Computed values

Compound & Symmetry & Functional & ΔE$_{f}$ [eV/atom] \\
\hline
RbTcCl$_{5}$ & C2/c, no. 15 & r²SCAN+rVV10 & -1.43 \\